Compound, Symmetry, Case, Functional, Remark, Formation energy [eV]
LiAlNi4Se8, I-4m2, "neutral Se on the Ni site (Se(Ni)), 28-atom supercell, elemental reference states", AM05, doubtful: it includes the strain energy of another functional's geometry, 1.4
Zr2Ti2CN3, R3m, "neutral N vacancy (site 2 of 3), 32-atom cell, from the pure elements", DFT-PBEsol, -, 3.1
Ga6Se3Te2S, -, "neutral Se vacancy (V(Se)) (site 2 of 2) in a sheet, 36-atom supercell, elemental reference states", DFT-PBEsol, -, 2.9
TiGeO4, Cmmm, "neutral Ti vacancy (V(Ti)), 24-atom supercell, elemental reference states", LAK, doubtful: it includes the strain energy of another functional's geometry, 16.0
Ga2Al2As3Sb, R3m, "neutral As vacancy (V(As)) (site 3 of 3), 32-atom supercell, elemental reference states", PW91, doubtful: it includes the strain energy of another functional's geometry, 2.8
As2Te3, C2/m, "neutral Te vacancy (site 1 of 3), 30-atom cell, As-rich", DFT (LDA), doubtful: it includes the strain energy of another functional's geometry, 1.6
B2 ZnAu, -, "neutral Zn on the Au site (Zn(Au)), Au-rich environment, 32 atoms per supercell", DFT-PBEsol, -, 0.9
Sc2GaAlO6, R3, "neutral Al-on-Ga antisite, 40-atom cell, from the pure elements", DFT-PBEsol, -, -2.8
Ba2ZrSnO6, P4/mmm, "neutral interstitial Cu atom (Cu(i)), 30-atom supercell, elemental reference states", DFT-PBEsol, -, 4.6
RuPt2, Immm, "neutral Pt on the Ru site (Pt(Ru)), Pt-rich environment, 27 atoms per supercell", DFT-PBE, -, 0.0
Y2O3, R-3c, "neutral O vacancy, 30-atom cell, O-rich", DFT-PBE, -, 6.6
GaP, -, "neutral Ga on the P site (Ga(P)), P-rich environment, 32 atoms per supercell", PET-OMat-S+D3(BJ) (machine-learned potential), -, 3.5